Compound & Space group & System & Theory & Remark & Result \\
\hline
Hg2ZnO3 & Cmc21 & - & r2SCAN+D3(BJ) & - & cell volume per atom 15.2 A^3/atom \\
BaPd2Sn2 & P4/nmm & (100) surface, 7.1 Å film & HSE & doubtful: it includes the strain energy of another functional's geometry & γ_surf 0.78 J/m^2 \\
Rb4Ag2PAs & Amm2 & - & r²SCAN & doubtful & harmonic mean of the directional hole effective masses 1.907 m₀ \\
Ti3Mo4RuN8 & Cm & V(N)^0 defect (site 5 of 8), 32-atom cell, from the pure elements & HSE & doubtful: it includes the strain energy of another functional's geometry & formation energy 2.95 eV \\
Mg2NiAg & P4/mmm & - & r²SCAN & doubtful: the k-mesh, or the interpolation on it, may be too coarse & cell length a 3.046 angstrom; length of lattice vector c 6.858 angstrom \\
Ta2Mo9 (100) & P-1 & 15.5 Å film & LDA & doubtful: it includes the strain energy of another functional's geometry & γ_surf 3.77 J/m^2 \\
Be2Ag4SiGeTe8 & Amm2 & - & GGA-PBEsol & - & density of states within about 0.4 eV of the Fermi energy 0.252 states/eV per atom; ΔE_mix vs. I-42m BeAg2SiTe4 and I-42m BeAg2GeTe4 0.832 meV per atom \\
HfAu5 (100) & C2/m & 4.4 Å film & HSE12s & - & density of states within about 0.2 eV of the Fermi energy 0.379 states/eV per atom \\